Simulation summary

Ba₂RhPd₃Bi₄ (P4̄m2, No. 115) was studied in r2SCAN+rVV10, where its ε_1 at 633 nm equals -2.8 and its Im(ε) at 633 nm equals 8.6.
ZrRhZnAl (F4̄3m, No. 216) was studied in r2SCAN, where its ε_1 at 633 nm equals 2.6 and its Im(ε) at 633 nm equals 17.
Pt₂InS₃ (P3̄m1, No. 164) was studied in r2SCAN, where its ε_1 at 633 nm equals 5.6 and its Im(ε) at 633 nm equals 7.6.
Within r2SCAN+rVV10, Ba2USe2S2 (I4/mmm) is found to have an ε_1 at 633 nm of 7.0 and an Im(ε) at 633 nm of 0.34.
Sc₂AgZn₃ (Fmmm, No. 69) was studied in r2SCAN, where its ε_1 at 633 nm equals -7.9 and its Im(ε) at 633 nm equals 12.
elemental lithium (Li) (Im3̄m, No. 229) was studied in r2SCAN, where its ε_1 at 633 nm equals -11 and its Im(ε) at 633 nm equals 0.64.
Within r2SCAN, YCu4P3 (P4/nmm) is found to have an ε_1 at 633 nm of 10 and an Im(ε) at 633 nm of 18.
Within r2SCAN, Sr2Pt4In3Bi (P-4m2) is found to have an ε_1 at 633 nm of -11 and an Im(ε) at 633 nm of 12.
Within r2SCAN, Zn₆Ga₈Sn (R3̄, No. 148) is found to have an ε_1 at 633 nm of -43 and an Im(ε) at 633 nm of 31.
LaYAsS (R3m, No. 160) was studied in r2SCAN+rVV10, where its ε_1 at 633 nm equals 4.6 and its Im(ε) at 633 nm equals 1.3.
PtInTeO₆ (P4₂nm, No. 102) was studied in r2SCAN, where its ε_1 at 633 nm equals 4.5 and its Im(ε) at 633 nm equals 2.4.
CaZr₂N₃ (Immm, No. 71) was studied in r2SCAN, where its ε_1 at 633 nm equals 3.5 and its Im(ε) at 633 nm equals 3.7.
Cu₂RhSe₂S (C2/m, No. 12) was studied in r2SCAN, where its ε_1 at 633 nm equals 3.2 and its Im(ε) at 633 nm equals 13.
Within r2SCAN+rVV10, Pd₅BiSe₂ (I4/mmm, No. 139) is found to have an ε_1 at 633 nm of 7.0 and an Im(ε) at 633 nm of 22.
Within r2SCAN, YBi2O4Te (P4/mmm) is found to have an ε_1 at 633 nm of 3.7 and an Im(ε) at 633 nm of 1.1.
Sr₂Pd₄InAs₃ (P4̄m2, No. 115) was studied in r2SCAN, where its ε_1 at 633 nm equals -6.7 and its Im(ε) at 633 nm equals 10.
Within r2SCAN, LaAuGe (P6̄m2, No. 187) is found to have an ε_1 at 633 nm of 3.9 and an Im(ε) at 633 nm of 11.
Sc₅Ir₆Al (Immm, No. 71) was studied in r2SCAN, where its ε_1 at 633 nm equals -6.8 and its Im(ε) at 633 nm equals 15.
Within r2SCAN, TaGa₂ (Cmcm, No. 63) is found to have an ε_1 at 633 nm of 9.0 and an Im(ε) at 633 nm of 20.
RhIrIn2 (Fm-3m) was studied in r2SCAN, where its ε_1 at 633 nm equals 0.99 and its Im(ε) at 633 nm equals 16.
Nb₂IrB₂ (Immm, No. 71) was studied in r2SCAN, where its ε_1 at 633 nm equals 0.11 and its Im(ε) at 633 nm equals 25.
Within r2SCAN, NdCu₄P₂ (Pnnm, No. 58) is found to have an ε_1 at 633 nm of 4.1 and an Im(ε) at 633 nm of 19.
NdNiO₂ (P4/mmm, No. 123) was studied in r2SCAN+U, where its ε_1 at 633 nm equals 4.9 and its Im(ε) at 633 nm equals 1.8.
TaV5W6 (Immm) was studied in r2SCAN, where its ε_1 at 633 nm equals 0.18 and its Im(ε) at 633 nm equals 24.